Compound	Space group	System	Functional	Remark	Result
non-crystalline In2O3	-	O atom (bonded to 4 In at 2.14 to 2.29 Å), sample 7, generated by quenching, no defect introduced	LAK on r2SCAN geometries	such values missed their lab check; a learned potential made the glass	quadrupole coupling C_Q of ¹⁷O 2.61 MHz
4H-silicon carbide	P6_3mc	Mg-C pair (MgSi–CSi), 4H polytype, charge +1, spin 3/2, on the hexagonal site of Si and the quasi-cubic site of Si, about Cs symmetry, nucleus: Si with 4 C at 1.87 to 1.88 Å, 1.87 Å from the atom with the most spin	r2SCAN on HSE06 geometries	-	net spin on the atom (in its Voronoi cell) 0.004 electrons
BiSbTe3	P2/m	Co replacing Sb (CoSb), ordered phase of the alloy	r2SCAN+rVV10 with HSE06 band edges	an unsure finite-size correction; spin-orbit coupling matters here, and is left out; less sure for a partly filled d or f shell; a charge may not be stable; this method missed its lab check	transition level above valence band (-1/-2) 0.42 eV; transition level below conduction band (-1/-2) 0.19 eV
MgAl2O4	Fd-3m	spinel structure, in shear on (111) along [11-2], other stresses relaxed	r²SCAN	-	true shear stress (at 21% shear strain) 9.71 GPa; true shear stress (at 24.5% shear strain) 10.5 GPa; true shear stress (at 28% shear strain) 11.7 GPa; true shear stress (at 31.5% shear strain) 13.5 GPa
SiH3(ads) on Pt(111)	-	-	rev-vdW-DF2	this method missed its lab check	formation energy (against SiH4(g) and H2(g)) -1.25 eV
Al-site-doped AlP (F-43m) with 3.8×10²⁰ Sn atoms per cm³ (1.56% of that sublattice)	-	regularly spaced neutral dopants, constrained to the pristine r2SCAN cell, no SO coupling	TASK on r2SCAN geometries	not checked against measurements	band velocity relative to the undoped band's (corrected for the array's band folding, at the Fermi surface) 0.94; spectral weight kept by the unfolded band (at the Fermi surface) 90 %; share of the band on Sn (at the Fermi surface) 7.9 %; share of the band on the replaced atom before doping (at the Fermi surface) 0.8 %
Al(N(CH3)2)2(dmap) adsorbed on Al-terminated NiAl(100)	-	dmap: 1-dimethylamino-2-propoxide	rev-vdW-DF2	this method missed its lab check on binding energies	harmonic free energy of adsorption at 10 Pa (200 °C) -1.66 eV; harmonic free energy of adsorption at 10 Pa (300 °C) -1.32 eV; harmonic free energy of adsorption at 10 Pa (400 °C) -0.99 eV
glassy GeSe	-	reaction Ge-Ge + H2 → Ge-H + H-Ge of one molecule with one Ge-Ge bond, at one 2.5 Å bond picked for a low product, with the attacked Ge bonded to 3 Se and 1 Ge, and the leaving Ge to 4 Ge at angles of 82°, 107° and 112° to the bond	transition-state theory on r2SCAN+rVV10	not checked against measurements; a learned potential made the glass; no tunnelling or back reaction	log10 of the prefactor in s⁻¹ (including the zero-point term, 25 °C) 13.2; log10 of the rate constant in s⁻¹ (once the molecule is beside the bond, 400 °C) 1.5; log10 of the rate per bond in s⁻¹ (in equilibrium with the gas at 1 bar, 400 °C) -7.2; log10 of the prefactor in s⁻¹ (including the zero-point term, 400 °C) 12.7; log10 of the rate constant in s⁻¹ (once the molecule is beside the bond, 900 °C) 6.0; log10 of the rate per bond in s⁻¹ (in equilibrium with the gas at 1 bar, 900 °C) -1.0